Calculated properties

iridium sulfide Ir2S3 in Pbcn, Vac(S), site 4c at 0 0.55 0.25 / DD-RSH-CAM / (0/-) charge transition level above the VBM: 1.11 eV / (0/-) charge transition level below the CBM: 0.48 eV / (-/2-) charge transition level above the VBM: 1.35 eV / (-/2-) charge transition level below the CBM: 0.24 eV
a-La2Si2O7, Ni(Si), mean over sites / r2SCAN (remark: the same calculation in HSE06 failed its lab check; a learned potential made the glass) / (-/2-) charge transition level above the VBM: 1.92 eV / (2-/3-) charge transition level above the VBM: 3.55 eV
copper zinc indium sulfide Cu2ZnIn2S5 in Cm, Cu(Zn) / HSE06 / (0/-) charge transition level above the VBM: 0.17 eV / (0/-) charge transition level below the CBM: 0.98 eV
luzonite-type In0.25Ga0.75As, As(In) / HSE06 / (2+/+) charge transition level above the VBM: 0.61 eV / (2+/+) charge transition level below the CBM: 0.39 eV / (+/0) charge transition level above the VBM: 0.96 eV / (+/0) charge transition level below the CBM: 0.04 eV